Simulation summary

compound  symmetry  system  observed  method  remark  result
CuCoSb2 (01-12) surface  P-3m1, trigonal  -  -  r2SCAN meta-GGA  -  workfunction 4.7 eV
ZnCd2Te2Se  Imm2, orthorhombic  -  -  r2SCAN+rVV10  -  magnetic moment 0.0 μ_B/atom
ScAlO3 perovskite  Pnma  -  -  G0W0 from r2SCAN  -  calculated G0W0+SOC direct band gap 7.85 eV; calculated difference between the direct and fundamental band gaps (G0W0+SOC) 0.15 eV
TcTi (100) surface  Pm-3m, cubic  -  -  r2SCAN meta-GGA  -  surface energy 2.8 J/m2
Ni3SrB (011) surface  Imma, orthorhombic  spin polarization neglected  -  r2SCAN+rVV10  -  surface energy 1.3 J/m2
V-phase AlSc2Si2  -  -  -  r2SCAN+rVV10  -  atomic volume 17 Å^3/atom
spinel In2ZnO4  -  -  -  DD-RSH-CAM with spin-orbit coupling  -  calculated DD-RSH-CAM direct–fundamental gap difference E_g,dir − E_g 0.02 eV
K4SiO4  P21/c  -  -  r2SCAN+rVV10  -  heat of formation -2.3 eV/atom
Ca2GeO4  Pbam  -  -  r2SCAN+rVV10  -  splitting between the lowest and next conduction bands at the conduction band minimum 1.52 eV; closest approach in energy of the top valence band to the next lower band around the VBM 0.27 eV; minimum eigenvalue of the hole effective-mass tensor 1.68 m₀; m_h* along the heaviest direction 6.33 m₀; absolute VBM offset between spin channels 0.00 eV; splitting between the top two valence bands at the VBM 0.39 eV
ordered AgTe0.5S1.5  Cc, monoclinic  start: HSE06  -  G0W0 from HSE06  -  smallest direct quasiparticle gap from G0W0 on top of HSE06 2.15 eV; difference between the lowest direct and fundamental band gaps (E_dir − E_g) from G₀W₀ on top of HSE06 0.00 eV
Cd2OTe  I-42d, tetragonal  -  -  HSEsol  -  calculated direct band gap 0.61 eV; ρ_calc 6.66 g cm⁻³; decomposition energy ΔE_d (compound minus competing phases) 117 meV atom⁻¹
NiSO4  Cmcm, orthorhombic  -  formation enthalpy = -216 kcal/mol (298 K)  r2SCAN+rVV10  -  heat of formation -1.5 eV/atom
GaAl3O6  P-1  -  -  r2SCAN meta-GGA  -  shear modulus 104 GPa; elastic modulus (E) 266 GPa
SnAg4Se5  I4/m, tetragonal  -  -  r2SCAN+rVV10  -  calculated E_gap 0.0 eV
RuTi8Ga7F48  P-1, triclinic  -  -  r2SCAN+U  -  bulk modulus K 29 GPa
TiK2Si3O9  R3, rhombohedral  -  -  r2SCAN meta-GGA  -  bulk modulus K 50 GPa
Pd2Mg (010) surface  Pnma, orthorhombic  -  -  the study of adsorption in the RPA (on RPBE's orbitals and structures)  -  energy of on-top CO relative to the most favourable alternative site in the random-phase approximation 0.17 eV; RPA energy of H at the top site relative to its most stable non-top site 0.36 eV
Pd15NiB8  Cm, monoclinic  isolated Ni impurity  -  r2SCAN meta-GGA  -  dissolution energy of the dopant 0.12 eV; dopant solution enthalpy ΔH_sol at the solid solubility limit 0.55 eV; volume change per dopant atom -4.2 Å³; vacancy–solute binding energy E_b -0.18 eV
M'-type TaTmO4  -  -  -  HSE06 hybrid DFT  4f levels left out  calculated direct band gap 6.10 eV; bandgap calculated with spin–orbit coupling (SOC) 5.65 eV
CuHfGe2  P4/nmm, tetragonal  -  -  r2SCAN meta-GGA  -  lowest antisite pair formation energy 1.35 eV
Zr2InS4  Cm, monoclinic  -  -  r2SCAN+rVV10  -  atomic volume 25 Å^3/atom
wurtzite MgTe  -  interstitial phosphorus atom  -  r2SCAN+rVV10  -  binding energy E_b of one inserted P atom -2.49 eV; change in cell volume induced by one extra phosphorus atom 16.8 Å³; ΔM_tot of the cell on adding one P atom 1 μB
Fe13Ni3  Amm2  (001) surface  -  r2SCAN meta-GGA  -  surface energy 2.4 J/m2
Rb2Sn2NH3  P21/c, monoclinic  -  -  an optimally tuned hybrid with spin-orbit coupling  -  calculated E_gap 2.1 eV
NiDyGe (101) surface  Pnma, orthorhombic  -  -  RPBE  -  O adsorption energy (RPBE) -1.67 eV
HgMoTi2  P4/mmm, tetragonal  -  -  r2SCAN meta-GGA  -  shear modulus 48 GPa; elastic modulus (E) 130 GPa
Sc8Ni7CuP8H  Pm  no spin  -  r2SCAN meta-GGA  -  ρ_calc 5.33 g cm⁻³; atomisation energy per atom 5.09 eV/atom; total DOS at the Fermi energy 0.214 per eV per atom
Mo4Ti3PtCu24Se32  Cm, monoclinic  -  -  r2SCAN meta-GGA  -  bulk modulus K 34 GPa
AgIr2S4  Fd-3m  -  -  r2SCAN meta-GGA  -  magnetic moment 0.0 μ_B/atom
In2Ba  Imma, orthorhombic  -  -  r2SCAN meta-GGA  -  ρ_calc 6.23 g cm⁻³; atomisation energy per atom 2.93 eV/atom; total DOS at the Fermi energy 0.19 per eV per atom
Zn2CdSe3 (010) surface  Cc, monoclinic  -  -  r2SCAN meta-GGA  -  surface energy 0.4 J/m2
Ru2Y5O12 (11-2) surface  C2/m, monoclinic  -  -  r2SCAN meta-GGA  -  E_ads(H) on an anion -0.94 eV